DFT results

Within r²SCAN+rVV10, the 121Sb Mössbauer spectrum of Sb2AsS2 (C2/m) is found to have a mean isomer shift against InSb of -4.96 mm/s.

Within r²SCAN+rVV10, 121Sb Mössbauer spectroscopy of InSb2Se4Cl (C2/m) is found to have a mean isomer shift against InSb of -6.10 mm/s.

121Sb Mössbauer spectroscopy of VSb3(PO4)6 (R3) was studied in r²SCAN, where its mean isomer shift against InSb equals 10.03 mm/s.

Within r²SCAN, 121Sb Mössbauer spectroscopy of CePdSb2 (cerium palladium antimonide) (P4/nmm) is found to have a mean isomer shift against InSb of -0.13 mm/s.

121Sb Mössbauer spectroscopy of La2Pd3AgSb4 (lanthanum palladium silver antimonide) (P-4m2) was studied in r²SCAN, where its mean isomer shift against InSb equals 0.63 mm/s.

Within r²SCAN+rVV10, 121Sb Mössbauer spectroscopy of Sr2PdAu3Sb4 (strontium palladium gold antimonide) (P-4m2) is found to have a mean isomer shift against InSb of -0.66 mm/s.

121Sb Mössbauer spectroscopy of Tb9Sb5O5 (P4/n) was studied in r²SCAN, where its mean isomer shift against InSb equals 1.66 mm/s.

Within r²SCAN, 121Sb Mössbauer spectroscopy of Ca3Ac2Sb3O14 (C2/m) is found to have a mean isomer shift against InSb of 7.98 mm/s.

121Sb Mössbauer spectroscopy of RuIrSb6 (ruthenium iridium antimonide) (C2/m) was studied in r²SCAN+rVV10, where its mean isomer shift against InSb equals -0.30 mm/s.

121Sb Mössbauer spectroscopy of Sr3GaSb3 (strontium gallium antimonide) (Cmce) was studied in r²SCAN+rVV10, where its mean isomer shift against InSb equals 1.00 mm/s.

Within r²SCAN, 121Sb Mössbauer spectroscopy of WSb2O6 (P-1) is found to have a mean isomer shift against InSb of -4.71 mm/s.

121Sb Mössbauer spectroscopy of Ba2IrPt3Sb4 (barium iridium platinum antimonide) (P-4m2) was studied in r²SCAN, where its mean isomer shift against InSb equals 0.61 mm/s.

Within r²SCAN, 121Sb Mössbauer spectroscopy of CoFe3Sb2(PO4)6 (R3) is found to have a mean isomer shift against InSb of -7.46 mm/s.

Within r²SCAN+rVV10, 121Sb Mössbauer spectroscopy of La4Sb3Se (P2/c) is found to have a mean isomer shift against InSb of 1.11 mm/s.

121Sb Mössbauer spectroscopy of RuSbTe (P21) was studied in r²SCAN, where its mean isomer shift against InSb equals -0.23 mm/s.

The 121Sb Mössbauer spectrum of Ca2CdSb2 (Cmc21) was studied in r²SCAN+rVV10, where its mean isomer shift against InSb equals 1.07 mm/s.